Formula & Case & Theory & Remark & Result \\
\hline
the reaction Co(tmeda)Cl2(g) + HCHO(g) → Co(s) + CH3N(CH3)CHCHN(CH3)CH3(g) + CO(g) + H2(g) + 2 HCl(g) & tmeda: tetramethylethylenediamine & rev-vdW-DF2 & this method missed its lab check, putting depositions too far uphill & ΔE_rxn (electronic) 2.06 eV; reaction free energy at 200 °C with each gas at 1 bar -0.38 eV; reaction free energy at 300 °C with each gas at 1 bar -0.79 eV; reaction free energy at 400 °C with each gas at 1 bar -1.20 eV \\
amorphous Ga2O3 & O atom (bonded to 3 Ga; 2.91 Å from the defect) at an O vacancy holding two H (charge +2; as one H on metal and a hydroxyl; the missing O was bonded to 3 Ga; nearest metals Ga at 1.7 Å, Ga at 2.1 Å, Ga at 2.9 Å, Ga at 3.3 Å and Ga at 3.4 Å) & HSE06 on r2SCAN geometries & such values missed their lab check; a learned potential made the glass & ¹⁷O quadrupole coupling constant (C_Q) 6.45 MHz \\
interstitial Rh in amorphous Si2N2O & mean over cells' lowest sites & PBEsol on r2SCAN geometries & not checked against measurements; a learned potential made the glass; the guest binds to a flaw of the glass in some cells & (0/−) CTL above the VBM 1.33 eV \\
Al replacing one Sn atom in isolated 1L puckered SnS & - & r2SCAN+rVV10 + spin-orbit coupling & such values missed their lab check & (+/0) CTL above the VBM 1.17 eV; (+/0) CTL below the CBM 0.61 eV; Fermi-level position of the +1/0 charge-state transition, with the vacuum level as zero -3.79 eV; (0/−) CTL above the VBM 1.44 eV; (0/−) CTL below the CBM 0.35 eV; Fermi-level position of the 0/-1 charge-state transition, with the vacuum level as zero -3.52 eV \\
α-GaN & O_N–Mn_Ga pair, charge 0, spin 5/2, about Cs symmetry, nucleus: Ga with 4 N at 1.91 to 1.97 Å, 3.19 Å from the atom with the most spin, mean of 2 alike & DD-PBE0 on HSE06 geometries & the isotropic part lacks core polarization & gallium-69 contact hyperfine constant 10.0 MHz; dipolar hyperfine coupling T(⁶⁹Ga) (A∥ = A_iso + 2T) 0.69 MHz \\
beta-Si3N4 (0001) (clean surface) & Cl atom (bonded to Si of the surface; one of 2 alike) of reacted Si2Cl6 (split into Cl4Si2 (on N and Si) and 2 × Cl (on Si)), coverage 0.67 per nm² & HSE06 ΔSCF on r2SCAN+rVV10 geometries & its lab check passed, but had no case like this; the surface is metastable, as it has a lower form; other products may be lower & binding energy Eb of the chlorine 2p3/2 level with respect to the vacuum level of the surface without adsorbates (calibrated to one measured line) 204.79 eV \\
gas-phase dissociative electron attachment e⁻ + ScCl2(NEtMe) → ScCl2 + NEtMe⁻ & - & CCSD(T)//ωB97X-D3(BJ) & not checked against measurements & thermochemical threshold at 0 K 3.67 eV \\
AsGaIn≡As• near Al2O3 on As-terminated In0.5Ga0.5As(001) & 1.3 Å into the In0.5Ga0.5As from interface 1, the upper As-terminated (001) face of In0.5Ga0.5As against Al2O3, total charge 0, reaction: among the atoms of As-H + HCl, a step that breaks As-H and As-H and forms H-H & r2SCAN+rVV10 + transition-state theory with a kT/h prefactor & one path at one site in one model; a more direct path may be much lower; not checked against measurements & log10(kf/s⁻¹) with zero-point energy correction at 125 °C -9.4; log10(kf/s⁻¹) with zero-point energy correction at 400 °C 0.0; common logarithm of the zero-point-corrected back-reaction rate in s⁻¹ at 125 °C -0.4; common logarithm of the zero-point-corrected back-reaction rate in s⁻¹ at 400 °C 5.3 \\